| Compound | Symmetry | Case | Functional | Remark | Result |
|---|---|---|---|---|---|
| Si dopant on the Hf site at the 180° (010) domain wall in orthorhombic Pca2_1 HfO₂ | - | tetragonal-preserving, in-register wall, -2% biaxial strain normal to the polar direction, q=0, defect at (0, 0, 0) in non-polar parent coordinates, wall area per defect 52 Å², wall migration with each O confined to its cation tetrahedron | LDA on r²SCAN+rVV10 geometries | not checked against measurements; may be far too low, as this method favours a form midway through the step | pristine-wall migration barrier for the same area of wall 0.064 eV |
| A-type La₂O₃ | - | Hᵢ–N_O center, charge +1, spin 1/2, on the O site with 6 La at a mean 2.73 Å, about C1 symmetry, nucleus: La with 6 O at 2.30 to 2.78 Å and 1 N at 2.78 Å, 2.78 Å from the atom with the most spin | PBEsol on HSE06 geometries | this charge is never the stable one; another electronic state than HSE06's; the isotropic part lacks core polarization | isotropic part of the ¹³⁹La hyperfine tensor -11.8 MHz; anisotropic HF constant b of ¹³⁹La (defined by A∥ = a + 2b) 3.45 MHz |
| wurtzite GaN | P63mc | Mn on Ga's site, charge +1, spin 3/2, about Cs symmetry, nucleus: Ga with 4 N at 1.93 to 2.00 Å, 3.16 Å from the atom with the most spin, mean of 2 alike | DD-PBE0 on HSE06 geometries | the isotropic part lacks core polarization | ⁶⁹Ga isotropic hyperfine coupling 13.5 MHz; ⁶⁹Ga anisotropic hyperfine parameter b (A∥ = a + 2b) 0.80 MHz |
| MFM capacitor at V = 0 (film: Pca21 Hf₀.₅Zr₀.₅O₂ (001), both electrodes: W (110)) | - | 8 cation planes thick, ordered alloy, bcc W strained to fit the film, abrupt single-domain model, polarization counted from cubic fluorite, with 1/2 O removed and 1/2 F added for each outermost cation at its top interface, polarized away from the top interface | RPBE on r²SCAN+rVV10 geometries | not checked against measurements | out-of-plane E-field in the film (negative if depolarizing) 3.8 MV/cm |
| dissociation of adsorbed Al(CH₃)₂Cl into adsorbed Al(CH₃)₂ and Cl on the I-covered, Al-terminated Al₃Ti(110) surface (6.4 I nm⁻²) | - | supercell area of 1.4 nm² | rev-vdW-DF2 | this method missed its lab check on clean surfaces' barriers; the surface itself rearranges; the layer rearranges into a lower form than its reference; an adsorbed state may be short-lived; the layer has a lower arrangement that the search missed; the saddle has no imaginary mode on a rigid slab; counts from the reactant's rearranged layer; the top may be too high, as its layer is in a higher form than the reactant's | E_TS − E_IS, with the adsorbed reactant as initial state 0.76 eV |
| perfect crystal of hcp Ru | - | pulled perpendicular to (101̄1) at 0 K, transverse strains and shear held at zero, in the smallest cell, which rules out slip | r²SCAN | not checked against measurements | ideal tensile strength (maximum normal stress) 47.4 GPa |
| α-cristobalite SiO2(101) with 4.9 single silanols per nm² | - | reaction O-Si(SiCl3)Cl2* + H2O2 → O-Si(SiCl3)Cl(OOH)* + HCl (co-reactant's ligand exchange; following O-H* + Si2Cl6 → O-Si(SiCl3)Cl2* + HCl; the grafted Si is bonded to one O of the surface; SiCl3 = trichlorosilyl), 1.63 nm² cell | r²SCAN+rVV10 | this method missed its lab check on barriers | forward barrier from the adsorbed state 0.83 eV; transition state energy E_TS referenced to the non-interacting reactants 0.11 eV; reverse barrier from the adsorbed products 0.62 eV; overall energy barrier including desorption (largest rise from any state to a subsequent one) 0.83 eV |
| aqueous conversion of [Y(C2H5O7P2)(H2O)6] (square antiprismatic, singlet, ligand bound by 2 phosphoryl O, protonated at alcohol O and phosphoryl O) to [Y(C2H5O7P2)(H2O)5] (dodecahedral, singlet, ligand bound by 3 phosphoryl O, protonated at alcohol O and phosphoryl O) | - | balanced by liquid water; ligand, in any protonation state: 1-hydroxyethane-1,1-diphosphonate | ωB97M-V/SMD//B3LYP-D4 with 12 explicit outer waters and a learned potential's vibrations | not checked against measurements; unsure by about 10 kJ/mol | standard-state Gibbs free energy change (25 °C) 9.0 kJ mol⁻¹ |
| beta-Si₃N₄ | - | V_N–Al_Si center, charge state -1, Cs symmetry | HSE06 at r²SCAN's lattice | - | mean Al–N distance (defect Al to 3 N neighbours) 1.883 Å |
| pristine (111) facet of Ag | - | ordered monolayer of the alkyne C14H26 (R-C≡CH → RCC* + ½ H2, R = dodecyl), surface density 3.97 molecules per nm², 2 in each cell | rev-vdW-DF2 | not checked against measurements | ΔE_rxn per molecule (vs uncoated surface + gas, negative if favourable) -0.97 eV; energy change per unit area on reaction of the gas with the uncoated surface (negative if energy is released) -3.9 eV/nm²; work function of the unfunctionalized surface 4.80 eV |
| an O vacancy with added F near the interface of amorphous HfO2 on amorphous SiO2 (model 2) | - | 0.3 Å into the amorphous HfO2 from interface 1 | HSE06 | one site in one model; a lower structure may be missing; not checked against measurements | binding energy with respect to atomic F (positive = exothermic binding) at E_F = E_V of amorphous HfO₂ 2.37 eV; energy gain on capture of a free F atom (positive if bound), Fermi level at the centre of the a-HfO₂ gap 5.15 eV |
| cubic BN (F-43m) with Si at 3.12% of the N positions and a dopant density of 2.7 × 10²¹ /cm³ | - | periodic impurity array (q = 0), undoped r2SCAN latt. params., site sym. 3m, w/o SOC | LAK on r²SCAN geometries | not checked against measurements; another form is close in energy, and other methods may prefer it | dopant-induced VB edge shift (host-core reference) -0.421 eV; spectral weight retained by the valence band edge 69 %; fraction of the valence band edge state on silicon 2.8 %; minority-minus-majority spin splitting of the valence band maximum (VBM) 0.068 eV; doping-induced conduction band edge shift (aligned at the host cores) -0.027 eV; unfolded weight at the conduction band edge E_c 96 % |
| interstitial H near the interface of SiO2 on the polar faces of 4H-SiC (model 3) | - | 1.4 Å into the amorphous SiO2 from interface 1, the Si face, (0001), of 4H-SiC against SiO2, bonded to 1 C at charge +1, bonded to 1 C at charge -1 | r²SCAN | one site in one model; its rebonding leaves an atom further out short of a bond; the same calculation in HSE06 missed its lab check | +1/0 CTL referenced to the 4H-SiC VBM 1.28 eV; 0/-1 CTL referenced to the 4H-SiC VBM 2.29 eV |
| initially clean W(110) with 7.1 Cl atoms added per nm² | - | recoil ejection of WCl from the surface, outward-normal kick to the whole WCl group incl. shared ligands, 10 W-W, 1 W-Cl and 2 Cl-W bonds to the surface, W 1.93 Å below the highest atom, 0.85 nm² cell, 0 K, single trajectory at 12.68 eV recoil | r²SCAN molecular dynamics | - | net spin moment inside the atomic spheres of the WCl at 176.33 fs 3.63 μ_B; net spin moment inside the atomic spheres of the WCl at 241.58 fs 3.92 μ_B; net spin moment inside the atomic spheres of the WCl at 330.89 fs 4.00 μ_B |
| wurtzite ZnO | P63mc | Re on Zn's site, net spin 1 μB at charge +4 and 2 μB at charge +3 | DD-r²SCAN | an unsure charge correction; such values missed their lab check | PL band width W(0 K) for electron capture by the +4 state 0.47 eV |
| a single Bi adatom on bare NiAl(110) | - | - | transition-state theory on RPBE with r²SCAN+rVV10's prefactor | the same calculation in r2SCAN+rVV10 missed its lab check on barriers | per-path rate constant for hopping in the direction with the second-lowest barrier at 25 °C 11000 s⁻¹; per-path rate constant for hopping in the direction with the second-lowest barrier at 100 °C 460000 s⁻¹; per-path rate constant for hopping in the direction with the second-lowest barrier at 250 °C 3.2e+07 s⁻¹; per-path rate constant for hopping in the direction with the second-lowest barrier at 400 °C 3.3e+08 s⁻¹ |